Relaxed structures from a DFT study of these cases:
- an In dangling bond (backed by two P and one O) with Si in place of the In near the interface of Al2O3 on In-terminated InP(001)
- an In dangling bond (backed by two P and one O) near the interface of Al2O3 on In-terminated InP(001)

They can include metastable forms and reference structures, such as a clean host or a free molecule. Learned potentials proposed many of the starting structures, and made any amorphous part.

A periodic cell (Al58HIn55O98P48Si, charge +2), relaxed in r2SCAN:
261
Lattice="11.8136 0 0 0 11.8136 0 0.3338 0.4991 31.6408" pbc="T T T"
In 0.502 0.107 0.008
In 9.008 3.007 0.043
O 7.816 10.748 0.128
In 11.299 6.439 0.279
In 6.018 11.813 0.415
Si 2.256 3.425 0.845
In 2.897 9.037 0.981
In 8.784 9.165 1.029
P 4.051 4.561 1.367
P 7.337 1.817 1.591
P 10.23 4.604 1.669
P 7.147 7.406 1.77
P 10.589 10.72 1.775
P 1.437 1.666 1.875
P 1.233 7.454 1.852
P 4.468 10.637 2.016
In 5.682 3.242 3.022
In 8.854 0.281 3.108
In 2.801 5.941 3.216
In 8.74 6.052 3.246
In 11.666 3.2 3.306
In 5.84 8.984 3.382
In 11.76 9.127 3.364
In 2.962 0.29 3.46
P 7.222 4.579 4.636
P 7.423 10.544 4.633
P 10.233 1.687 4.727
P 4.282 7.478 4.682
P 10.258 7.551 4.694
P 4.485 1.779 4.758
P 1.383 4.579 4.786
P 1.47 10.555 4.798
In 5.939 0.187 6.176
In 11.757 0.227 6.229
In 8.738 3.17 6.187
In 5.847 6.088 6.189
In 11.74 6.124 6.232
In 2.922 9.027 6.244
In 8.833 9.066 6.194
In 2.93 3.158 6.262
P 7.33 7.592 7.633
P 4.431 10.535 7.64
P 1.443 1.677 7.688
P 7.355 1.664 7.692
P 4.4 4.643 7.699
P 10.256 4.623 7.652
P 1.429 7.579 7.692
P 10.301 10.534 7.67
In 8.823 6.135 9.143
In 2.944 0.192 9.153
In 8.854 0.204 9.179
In 5.887 3.164 9.175
In 11.769 3.17 9.156
In 2.929 6.119 9.178
In 5.889 9.07 9.161
In 11.78 9.075 9.173
P 4.41 1.684 10.621
P 10.338 1.675 10.64
P 1.432 4.658 10.619
P 7.375 4.656 10.621
P 4.433 7.574 10.63
P 10.322 7.578 10.629
P 7.377 10.533 10.628
P 1.449 10.553 10.623
In 5.936 0.244 12.101
In 2.929 3.188 12.079
In 8.882 3.201 12.095
In 5.932 6.129 12.147
In 2.918 9.044 12.067
In 8.857 9.058 12.115
In 11.812 0.208 12.16
In 11.802 6.124 12.153
P 4.424 10.523 13.464
P 7.418 1.746 13.556
P 1.459 1.76 13.58
P 4.431 4.628 13.566
P 10.355 4.623 13.629
P 1.471 7.616 13.613
P 7.454 7.563 13.634
P 10.305 10.528 13.606
In 3.006 0.239 14.903
In 2.969 6.104 15.043
In 5.962 9.161 14.961
In 8.888 0.288 15.062
In 5.906 3.163 15.066
In 11.736 9.018 15.118
In 11.814 3.181 15.177
In 8.92 6.061 15.175
P 4.615 1.452 16.445
P 4.591 7.567 16.423
P 1.392 10.724 16.358
P 7.26 10.753 16.461
P 7.395 4.558 16.633
P 1.544 4.683 16.59
P 10.385 1.631 16.652
P 10.472 7.432 16.735
In 2.966 9.112 17.433
In 8.806 9.111 17.534
In 3.041 2.929 17.657
In 6.306 6.432 17.957
In 0.331 0.425 18.166
In 8.825 2.982 18.159
O 1.493 7.938 18.354
In 6.039 0.338 18.458
In 0.465 6.158 18.455
O 7.279 8.107 18.599
O 1.505 2.018 18.788
O 7.769 1.392 19.148
O 4.432 3.303 19.157
H 9.604 4.057 19.271
O 2.671 10.143 19.294
O 8.613 10.231 19.357
O 3.375 5.984 19.665
Al 1.311 8.989 19.738
O 4.309 0.674 19.763
O 5.623 10.243 19.815
O 0.699 4.591 19.91
Al 7.127 9.292 19.918
Al 4.59 4.811 19.993
O 6.07 5.809 19.966
O 11.416 9.337 19.983
O 11.533 11.779 20.093
Al 1.111 2.912 20.241
Al 10.091 10.648 20.312
Al 3.963 10.834 20.315
O 11.73 6.945 20.63
Al 4.363 2.224 20.744
Al 7.951 1.417 20.955
O 11.4 2.461 21.02
O 6.238 2.176 21.134
Al 3.079 6.8 21.138
O 2.265 8.322 21.095
O 2.58 2.927 21.24
O 9.518 0.45 21.336
Al 0.445 5.495 21.392
O 7.151 8.232 21.39
Al 6.189 6.711 21.526
Al 10.962 8.339 21.494
O 4.739 4.017 21.591
O 9.567 9.548 21.609
O 8.521 3.063 21.7
Al 11.368 0.78 21.769
O 3.168 10.647 21.986
Al 10.247 3.264 22.135
Al 6.684 3.681 22.117
O 2.106 5.645 22.143
O 4.529 6.904 22.144
O 7.296 11.969 22.164
O 4.259 1.178 22.351
O 10.925 4.892 22.402
O 1.222 0.906 22.554
Al 3.06 4.069 22.596
O 6.909 5.445 22.553
Al 2.157 9.248 22.619
O 9.865 7.395 22.651
Al 8.466 8.574 22.674
O 0.337 9.062 22.674
Al 5.937 1.089 22.808
Al 8.942 11.538 23.017
Al 2.84 12.133 22.994
O 10.836 11.486 23.221
O 10.95 2.35 23.484
O 6.482 2.698 23.582
Al 10.251 6.018 23.643
O 1.606 3.732 23.795
O 2.874 8.095 23.796
Al 1.003 2.055 23.944
O 4.136 4.739 23.892
O 8.54 9.994 23.861
Al 3.815 6.556 23.961
O 7.61 7.713 24.04
Al 11.769 10.233 23.966
O 8.804 1.121 24.195
Al 7.214 6.02 24.239
O 1.781 10.334 24.242
O 8.925 5.199 24.44
O 2.778 1.227 24.546
O 6.113 0.464 24.597
O 11.7 6.351 24.645
Al 7.296 1.763 24.809
Al 1.181 5.103 24.902
O 5.307 6.84 24.864
Al 10.278 1.682 25.11
Al 2.395 8.977 25.253
Al 8.177 8.967 25.276
O 12.057 1.46 25.422
Al 5.029 4.558 25.404
O 6.773 4.778 25.432
O 2.617 5.953 25.43
O 10.996 9.574 25.411
O 6.365 9.591 25.592
O 9.454 7.605 25.789
Al 8.508 4.145 25.877
Al 11.369 7.771 25.89
Al 3.7 1.405 26.039
O 10.209 3.349 26.038
Al 5.412 8.18 26.02
Al 6.078 11.268 26.049
O 4.621 2.968 26.172
O 7.81 2.52 26.27
O 1.248 8.32 26.405
O 3.739 8.754 26.366
O 9.751 0.504 26.531
O 1.037 4.316 26.513
Al 10.278 10.554 26.84
O 4.578 11.841 26.763
O 8.598 9.742 26.887
Al 0.776 1.017 26.988
O 4.522 5.327 27.051
Al 2.632 5.1 27.181
Al 9.333 6.656 27.245
O 6.592 7.498 27.229
O 12.088 11.207 27.201
O 2.418 1.452 27.308
Al 11.417 3.657 27.307
O 11.099 6.584 27.296
O 8.675 5.062 27.413
O 6.951 12.097 27.412
Al 8.43 1.299 27.593
Al 2.639 8.088 27.745
Al 4.837 3.652 27.93
O 11.613 2.056 28.098
O 1.96 6.448 28.163
Al 7.597 8.912 28.177
Al 5.6 6.341 28.266
O 3.083 3.793 28.418
O 10.832 9.463 28.386
Al 5.4 12.158 28.524
Al 0.313 6.229 28.644
O 4.199 7.542 28.558
O 6.054 9.751 28.612
O 4.919 2.093 28.712
O 6.223 4.636 28.656
O 8.824 7.441 28.715
Al 0.465 10.378 28.705
O 8.667 2.683 28.785
Al 7.955 4.258 28.849
O 2.038 9.53 28.834
Al 3.108 1.891 28.925
O 11.785 4.5 28.958
O 9.215 12.13 29.075
O 3.716 11.932 29.333
Al 10.672 1.229 29.39
Al 10.011 8.469 29.586
Al 5.19 8.581 29.573
O 8.458 9.555 29.692
O 11.807 11.697 29.845
O 6.233 7.179 29.884
O 11.59 7.315 29.887
Al 3.045 10.5 29.964
Al 8.032 11.217 29.996
O 6.455 12.047 30.015
O 1.864 2.077 30.202
Al 0.702 3.401 30.171
O 8.462 4.957 30.432
O 11.017 2.439 30.743
O 4.183 9.373 30.731
In 7.9 6.897 31.017
O 1.502 4.469 31.427
O 9.8 8.074 31.372
O 2.099 10.814 31.411

A periodic cell (Al58HIn55O98P48Si, charge -1, net moment 1 μB), relaxed in r2SCAN:
261
Lattice="11.8136 0 0 0 11.8136 0 0.3338 0.4991 31.6408" pbc="T T T"
In 0.6 0.244 0.01
In 11.464 6.39 0.085
In 9.029 3.082 0.173
O 7.738 10.926 0.18
In 5.824 0.361 0.375
Si 3.752 2.5 0.559
In 8.807 9.302 0.868
In 2.971 9.12 1.017
P 4.605 4.44 1.529
P 7.543 1.737 1.735
P 1.871 1.792 1.725
P 10.381 4.668 1.694
P 1.406 7.383 1.789
P 7.322 7.425 1.79
P 10.704 10.768 1.773
P 4.644 10.604 2.044
In 0.169 3.215 3.099
In 3.084 5.941 3.094
In 9.07 0.267 3.178
In 6.107 3.212 3.224
In 8.925 6.073 3.245
In 0.1 9.094 3.244
In 3.076 0.265 3.39
In 6.008 8.947 3.374
P 10.515 1.755 4.685
P 1.623 4.592 4.7
P 4.449 7.47 4.72
P 10.432 7.581 4.698
P 7.573 10.536 4.67
P 4.63 1.742 4.759
P 7.504 4.642 4.801
P 1.597 10.523 4.775
In 0.136 6.113 6.144
In 0.104 0.225 6.181
In 6.079 0.183 6.169
In 3.091 3.148 6.214
In 9.021 3.158 6.204
In 5.993 6.101 6.227
In 3.06 9.028 6.212
In 8.989 9.068 6.191
P 1.594 1.678 7.685
P 7.528 1.672 7.682
P 4.531 4.63 7.718
P 10.48 4.654 7.678
P 1.573 7.576 7.694
P 7.487 7.606 7.675
P 4.563 10.531 7.656
P 10.451 10.552 7.679
In 3.073 0.19 9.138
In 6.033 3.149 9.15
In 8.979 6.127 9.133
In 8.981 0.198 9.169
In 0.118 3.159 9.158
In 3.052 6.108 9.167
In 6.014 9.07 9.162
In 11.908 9.067 9.152
P 4.533 1.687 10.628
P 10.456 1.681 10.65
P 7.5 4.656 10.622
P 4.543 7.574 10.643
P 10.443 7.588 10.649
P 7.49 10.542 10.648
P 1.561 10.555 10.63
P 1.559 4.661 10.651
In 6.031 0.238 12.105
In 3.042 3.175 12.085
In 8.981 3.191 12.093
In 6.034 6.116 12.135
In 3.011 9.033 12.063
In 8.953 9.051 12.118
In 11.908 0.199 12.154
In 11.9 6.115 12.158
P 4.502 10.521 13.476
P 1.541 1.76 13.592
P 7.499 1.75 13.572
P 4.522 4.633 13.584
P 10.431 4.625 13.645
P 1.551 7.621 13.633
P 7.53 7.562 13.646
P 10.387 10.531 13.62
In 3.065 12.035 14.91
In 6.022 9.147 14.972
In 8.946 0.274 15.071
In 5.975 3.156 15.08
In 3.034 6.094 15.051
In 11.796 9.009 15.132
In 11.871 3.167 15.185
In 8.981 6.057 15.184
P 4.63 7.571 16.449
P 1.435 10.729 16.377
P 4.654 1.456 16.457
P 7.303 10.751 16.471
P 1.585 4.687 16.598
P 10.424 1.626 16.671
P 7.45 4.558 16.652
P 10.511 7.435 16.755
In 2.987 9.104 17.464
In 8.836 9.108 17.563
In 3.045 2.907 17.662
In 6.336 6.417 17.976
In 0.333 0.396 18.208
In 8.851 2.961 18.187
O 1.486 7.951 18.361
In 6.036 0.33 18.471
In 0.498 6.148 18.48
O 7.303 8.099 18.613
O 1.492 2.015 18.785
O 7.762 1.387 19.156
O 4.42 3.304 19.158
H 9.612 4.049 19.295
O 2.649 10.146 19.311
O 8.592 10.243 19.367
O 3.314 5.97 19.671
Al 1.28 8.997 19.749
O 4.287 0.667 19.757
O 5.602 10.232 19.805
O 0.658 4.579 19.92
Al 7.116 9.286 19.932
Al 4.545 4.811 20.003
O 6.02 5.817 19.971
O 11.381 9.332 19.986
O 11.504 11.781 20.128
Al 1.075 2.897 20.244
Al 10.064 10.656 20.345
Al 3.943 10.834 20.334
O 11.685 6.928 20.626
Al 4.337 2.214 20.753
Al 7.907 1.403 20.973
O 11.351 2.461 20.992
O 6.2 2.163 21.125
O 2.216 8.315 21.099
O 2.552 2.912 21.225
Al 3.022 6.789 21.151
O 9.472 0.436 21.351
Al 0.379 5.477 21.41
O 7.105 8.221 21.393
Al 6.14 6.704 21.549
Al 10.916 8.32 21.502
O 4.697 4.001 21.59
O 9.517 9.526 21.608
O 8.473 3.05 21.698
Al 11.307 0.808 21.844
O 3.138 10.625 21.991
Al 10.199 3.251 22.13
Al 6.633 3.658 22.136
O 2.047 5.631 22.137
O 4.477 6.891 22.137
O 7.236 11.927 22.139
O 4.218 1.144 22.345
O 10.858 4.876 22.418
O 1.192 0.887 22.549
Al 3.004 4.056 22.596
O 6.848 5.425 22.559
O 9.812 7.369 22.636
Al 2.104 9.238 22.634
Al 8.42 8.551 22.693
O 0.287 9.041 22.677
Al 5.89 1.039 22.831
Al 8.884 11.496 23.027
Al 2.797 12.104 23.009
O 10.781 11.437 23.23
O 10.904 2.243 23.409
O 6.426 2.65 23.577
O 1.538 3.705 23.743
Al 10.168 6.014 23.68
O 2.828 8.09 23.794
O 4.082 4.722 23.881
O 8.48 9.96 23.868
Al 0.98 2.018 23.96
Al 3.747 6.543 23.994
O 7.56 7.687 24.033
Al 11.705 10.188 23.999
O 8.73 1.095 24.16
O 1.73 10.32 24.234
Al 7.135 6.008 24.265
O 8.837 5.18 24.44
O 2.725 1.218 24.546
O 6.063 0.412 24.598
O 11.641 6.331 24.628
Al 7.233 1.724 24.826
Al 1.11 5.079 24.869
O 5.257 6.837 24.854
Al 10.198 1.617 25.097
Al 8.118 8.928 25.31
Al 2.344 8.962 25.269
O 11.986 1.417 25.401
Al 4.957 4.528 25.406
O 6.693 4.745 25.426
O 2.539 5.945 25.377
O 10.92 9.531 25.423
O 6.29 9.556 25.578
O 9.392 7.553 25.803
O 10.116 3.307 25.92
Al 8.425 4.133 25.909
Al 11.315 7.722 25.955
Al 3.624 1.388 26.07
O 4.558 2.939 26.149
Al 5.345 8.156 26.064
Al 6.014 11.224 26.083
O 7.742 2.497 26.259
O 0.994 4.221 26.417
O 1.188 8.315 26.397
O 3.67 8.727 26.379
O 9.654 0.459 26.502
O 4.497 11.812 26.76
O 8.507 9.733 26.89
Al 10.197 10.52 26.879
Al 0.695 0.96 26.984
O 4.433 5.315 27.011
Al 2.531 5.082 27.15
Al 11.333 3.565 27.177
O 12.052 11.146 27.184
O 2.324 1.451 27.3
O 11.086 6.54 27.313
Al 9.33 6.636 27.315
O 6.486 7.451 27.261
O 8.58 5.058 27.447
O 6.862 12.096 27.417
Al 8.353 1.288 27.623
Al 2.516 8.053 27.778
Al 4.747 3.653 27.914
O 11.463 1.964 28.007
O 1.851 6.399 28.114
Al 5.486 6.329 28.284
Al 7.596 8.898 28.27
O 3 3.793 28.357
O 10.691 9.547 28.417
Al 5.3 12.185 28.545
O 4.087 7.529 28.567
O 6.006 9.691 28.605
O 4.805 2.099 28.682
O 11.446 4.381 28.714
O 6.097 4.635 28.672
O 8.776 7.523 28.684
Al 0.369 10.372 28.741
O 8.47 2.682 28.762
Al 12.069 6.068 28.817
Al 2.975 1.961 28.934
Al 7.836 4.266 28.916
O 1.949 9.521 28.862
O 9.159 12.163 29.099
O 3.584 11.971 29.339
Al 10.644 1.229 29.427
Al 5.115 8.557 29.573
O 11.462 7.4 29.735
Al 9.947 8.481 29.678
O 8.386 9.612 29.791
O 11.82 11.739 29.868
O 6.065 7.098 29.956
Al 2.964 10.507 29.978
O 6.353 12.071 30.019
O 1.677 2.262 30.143
Al 0.488 3.603 30.11
Al 7.955 11.283 30.07
O 8.126 4.834 30.62
O 10.907 2.501 30.733
O 0.837 5.222 30.654
O 4.13 9.392 30.711
O 10.216 8.436 31.46
O 2.105 10.859 31.467
In 6.786 6.176 31.636

A periodic cell (Al58HIn55O98P48Si, charge +2), relaxed in r2SCAN:
261
Lattice="11.8136 0 0 0 11.8136 0 0.3338 0.4991 31.6408" pbc="T T T"
O 7.486 10.567 0.031
Si 2.082 3.007 0.19
In 8.978 3.028 0.245
In 11.435 6.333 0.272
In 0.079 11.552 0.287
In 5.907 0.01 0.375
In 8.52 8.923 0.629
In 2.874 9.061 0.945
P 4.05 4.166 1.131
P 7.341 1.674 1.647
P 1.318 1.549 1.731
P 10.253 4.612 1.733
P 7.028 7.184 1.707
P 1.34 7.367 1.822
P 10.252 10.425 1.846
P 4.455 10.598 2.033
In 5.689 3.05 3.04
In 2.905 5.776 3.045
In 8.784 0.163 3.207
In 11.68 3.087 3.23
In 8.679 5.967 3.236
In 5.824 8.844 3.32
In 11.704 8.953 3.313
In 2.848 0.219 3.368
P 7.173 4.482 4.63
P 4.257 7.354 4.626
P 10.228 1.62 4.708
P 4.385 1.66 4.729
P 1.427 4.486 4.667
P 10.207 7.438 4.691
P 7.347 10.413 4.654
P 1.387 10.458 4.723
In 11.724 0.141 6.2
In 2.897 3.095 6.236
In 8.719 3.081 6.165
In 5.813 6.01 6.171
In 11.754 6.006 6.152
In 2.872 8.933 6.157
In 8.81 8.979 6.195
In 5.867 11.9 6.157
P 10.255 4.541 7.613
P 1.397 7.493 7.64
P 7.305 7.504 7.625
P 4.366 10.43 7.608
P 1.416 1.6 7.659
P 7.31 1.578 7.655
P 4.37 4.567 7.686
P 10.274 10.462 7.659
In 11.751 3.095 9.134
In 2.903 6.059 9.15
In 8.824 6.059 9.113
In 5.859 8.998 9.133
In 11.766 8.998 9.14
In 2.917 11.934 9.126
In 5.869 3.093 9.151
In 8.821 11.953 9.154
P 4.388 1.618 10.599
P 10.31 1.612 10.622
P 1.409 4.599 10.6
P 7.363 4.591 10.596
P 4.406 7.513 10.615
P 10.306 7.515 10.611
P 1.425 10.486 10.603
P 7.345 10.471 10.607
In 5.921 0.195 12.086
In 2.918 3.138 12.056
In 8.871 3.15 12.081
In 5.925 6.077 12.12
In 11.792 6.074 12.139
In 2.909 8.998 12.054
In 8.843 9.007 12.089
In 11.796 11.968 12.136
P 7.405 1.702 13.548
P 4.422 4.583 13.548
P 4.411 10.483 13.461
P 1.445 1.714 13.56
P 10.341 4.581 13.621
P 7.439 7.522 13.619
P 1.459 7.576 13.605
P 10.288 10.483 13.59
In 2.997 12.023 14.896
In 2.974 6.075 15.025
In 5.963 9.133 14.954
In 8.888 0.254 15.052
In 5.902 3.134 15.057
In 11.732 8.993 15.106
In 11.814 3.146 15.162
In 8.908 6.028 15.162
P 4.608 1.429 16.445
P 4.586 7.548 16.421
P 1.376 10.708 16.358
P 7.261 10.73 16.463
P 10.384 1.604 16.649
P 7.381 4.543 16.634
P 1.546 4.658 16.574
P 10.457 7.413 16.729
In 2.96 9.102 17.426
In 8.815 9.109 17.555
In 3.053 2.924 17.659
In 6.317 6.442 17.957
In 8.831 2.975 18.144
In 0.343 0.429 18.18
In 0.451 6.155 18.413
O 1.486 7.933 18.356
In 6.049 0.343 18.456
O 7.282 8.115 18.622
O 1.509 2.031 18.8
O 7.776 1.397 19.16
O 4.447 3.321 19.156
H 9.625 4.047 19.25
O 2.666 10.151 19.282
O 8.622 10.242 19.377
O 3.426 6.022 19.655
Al 1.298 8.99 19.732
O 4.316 0.697 19.767
O 5.625 10.26 19.819
O 0.715 4.629 19.903
Al 7.131 9.312 19.931
Al 4.621 4.831 19.986
O 6.108 5.822 19.978
O 11.408 9.368 19.989
O 11.543 11.809 20.118
Al 1.124 2.946 20.244
Al 10.095 10.683 20.331
Al 3.958 10.855 20.301
Al 4.371 2.246 20.746
O 11.743 6.996 20.652
Al 7.965 1.442 20.967
O 11.417 2.5 21.034
O 6.251 2.197 21.145
Al 3.111 6.842 21.12
O 2.273 8.352 21.089
O 2.599 2.972 21.237
O 9.53 0.487 21.359
Al 0.473 5.54 21.383
O 7.174 8.269 21.416
Al 6.221 6.742 21.527
Al 10.967 8.381 21.513
O 4.77 4.049 21.588
O 8.539 3.095 21.704
O 9.582 9.606 21.655
Al 11.381 0.822 21.786
O 3.169 10.693 21.969
Al 10.266 3.302 22.149
Al 6.705 3.715 22.111
O 2.138 5.691 22.127
O 4.561 6.969 22.137
O 7.311 12.003 22.192
O 4.263 1.216 22.367
O 10.957 4.929 22.398
O 1.23 0.953 22.575
Al 3.09 4.119 22.589
O 6.956 5.482 22.557
Al 2.165 9.299 22.595
O 9.865 7.433 22.667
Al 8.476 8.624 22.715
O 0.349 9.119 22.687
Al 5.946 1.137 22.811
Al 8.952 11.572 23.046
Al 2.842 12.163 23.014
O 10.845 11.548 23.261
O 10.968 2.388 23.505
O 6.508 2.747 23.583
Al 10.311 6.062 23.64
O 1.636 3.781 23.79
O 2.896 8.17 23.78
O 4.169 4.83 23.856
Al 3.839 6.641 23.927
O 8.555 10.032 23.912
Al 1.025 2.105 23.97
Al 11.793 10.296 23.979
O 7.616 7.754 24.087
O 8.808 1.156 24.235
Al 7.355 6.034 24.22
O 1.815 10.427 24.217
O 9.008 5.215 24.456
O 6.096 0.527 24.603
O 2.78 1.303 24.557
O 11.767 6.423 24.603
Al 7.296 1.817 24.825
Al 1.221 5.159 24.883
O 5.278 6.876 24.93
Al 10.303 1.698 25.121
Al 2.442 9.076 25.228
Al 8.211 9.009 25.343
Al 5.068 4.774 25.377
O 6.834 4.858 25.44
O 2.659 6.007 25.41
O 11.046 9.638 25.437
O 0.272 1.538 25.479
O 6.39 9.657 25.658
O 9.506 7.636 25.784
Al 8.542 4.166 25.912
Al 11.433 7.838 25.873
Al 3.695 1.559 26.034
O 10.224 3.355 26.039
Al 6.033 11.334 26.043
O 4.627 3.132 26.129
Al 5.443 8.233 26.072
O 7.799 2.553 26.309
O 3.785 8.907 26.335
O 1.311 8.405 26.379
O 1.071 4.39 26.5
O 9.792 0.534 26.567
O 4.553 11.976 26.781
Al 10.342 10.567 26.914
O 8.673 9.755 26.962
Al 0.791 1.099 27.059
Al 2.685 5.223 27.134
O 4.581 5.483 27.064
O 11.209 6.608 27.214
Al 9.448 6.652 27.236
O 2.425 1.618 27.339
Al 11.442 3.705 27.272
O 6.667 7.59 27.298
O 0.296 11.293 27.28
O 6.907 12.135 27.401
O 8.762 5.059 27.459
Al 8.428 1.262 27.585
Al 2.682 8.248 27.741
Al 4.894 3.803 27.855
O 2.061 6.563 28.139
O 11.691 2.157 28.233
Al 5.654 6.434 28.28
Al 7.862 8.809 28.311
O 3.145 3.943 28.366
O 10.942 9.447 28.428
Al 5.367 0.566 28.498
O 4.299 7.785 28.489
O 6.301 4.696 28.605
Al 0.408 6.256 28.569
O 4.955 2.276 28.678
O 9.002 7.437 28.697
O 8.876 2.663 28.753
O 2.076 9.68 28.835
Al 0.46 10.485 28.804
Al 3.167 2.12 28.91
Al 8.018 4.221 28.893
O 11.733 4.571 28.872
O 6.471 9.774 28.977
O 9.067 12.065 29.072
Al 10.433 1.349 29.392
O 3.667 12.148 29.364
Al 10.193 8.387 29.695
Al 5.293 8.658 29.654
O 11.692 7.207 29.872
O 8.729 9.502 29.863
Al 7.778 11.037 29.866
O 11.726 11.848 29.893
O 6.114 7.097 29.972
Al 3.05 10.664 29.976
O 6.371 12.21 29.964
Al 0.474 3.439 30.098
O 2.167 2.568 30.399
O 8.105 4.711 30.627
O 4.229 9.542 30.697
O 10.895 2.496 30.764
O 1.211 4.53 31.397
O 2.031 10.848 31.403
O 10.354 8.309 31.491
In 6.557 5.899 31.571
